DFT results

- C6H14Cl4CoN2 (P21/c): B1WC largest spin moment on one atom 2.560 μB
- MoFe5 (P-62m): TM (remark: doubtful) formation energy 0.17 eV/atom
- C5H9NO3S (P1): MVS mean electron effective mass 3.15 m_e
- Mo2V2C3 (R3m), P = 8 GPa: PBEsol+DMFT calculated band gap 0.00 eV
- Ge2PtSe2Te2 (C2/m): r2SCAN+rVV10 formation energy -0.29 eV/atom
- HfPt2S6 (C2/m): MACE-MPA-0+D3(BJ) (machine-learned potential) bulk modulus 50 GPa
- Pb4HgSeTe4 (I4/mmm): SCAN median energy of the optical transitions 1.970 eV
- MnGa2 (P4/mmm): optPBE-vdW longitudinal speed of sound in a polycrystal 5.120 km/s, transverse speed of sound in a polycrystal 3.020 km/s, elastic Debye temperature 393.6 K
- CoNiAg14 (Cmmm): HSE06 (remark: doubtful: it includes the strain energy of another functional's geometry) formation energy 0.10 eV/atom
- Sr2AsF (R-3m): r2SCAN mean electron effective mass 0.33 m_e
- AgAl3P2Se2 (P-4m2), fixed AgAl3As2Se2 cell: HSE06 (remark: doubtful) hole mass (harmonic mean over directions) 0.544 m_e
- SnHg5S6 (P2/m): PET-OMat-S (machine-learned potential) (remark: without LO-TO splitting) highest zone-center phonon frequency 264 cm-1
- C6H16O14 (P-1), at 1 GPa: HSE06+D3 calculated band gap 6.94 eV
- fluorite-type PtSn2 (Fm-3m): AM05 density of states within about 0.2 eV of the Fermi level 0.339 states/eV per atom, mean Fermi velocity 8.876 10⁵ m/s
- Mn3Cu2Mg3 (Immm): PBEsol volume 15.0 Å³/atom
- C6H6Br2N2O (P-1): r2SCAN+D3(BJ) (remark: doubtful) mean electron effective mass 5.01 m_e